First-principles data

gallium monophosphide (GaP), RTA solution of the Boltzmann transport equation at 300 K by HSE06 (partly with r²SCAN force constants) + Boltzmann transport (3- and 4-phonon and isotope scattering) → Λ$_{ph}$ at 10% cumulative κ$_{ph}$ 70 nm, Λ$_{ph}$ at 50% cumulative κ$_{ph}$ 840 nm, Λ$_{ph}$ at 90% cumulative κ$_{ph}$ 4500 nm
AlN (wurtzite), Sc content 33.3% of cation sites, (0001) epitaxial film, -2% biaxial strain, alloy modeled by one Al$_{32}$Sc$_{16}$N$_{48}$ SQS by LDA (remark: not checked against measurements) → c-axis longitudinal speed of sound under open-circuit conditions 8.98 km/s
unmodified copper (111), ordered monolayer of the carboxylic acid C12H24O2 (R-COOH → RCOO* + ½ H2, R = undecyl) by BEEF-vdW on rev-vdW-DF2 geometries (remark: this kind of calculation missed its lab check) → molecular areal density of lowest energy per molecule (candidates 3.64, 4.55 and 5.21) 3.64 molecules/nm²
In4AsP3 [P-43m], Sn on P's site, an ordered alloy, with the pure elements as reservoirs by HSE (remark: not checked against measurements) → defect formation enthalpy with the Fermi energy at midgap 2.05 eV, most stable charge state with the Fermi level at midgap -1 e, formation energy in the +1 charge state with the Fermi level at the valence band maximum 1.96 eV, formation energy in the 0 charge state with the Fermi level at the valence band maximum 2.15 eV, formation energy in the -1 charge state with the Fermi level at the valence band maximum 2.62 eV